[r²SCAN] Si diffusing along the (10-12)[1-210] STGB of hcp Ru (remark: this method missed its lab check; may depend on the cell's width): barrier to silicon migration by an interstitial or interstitialcy mechanism along [10-1-1] = 3.01 eV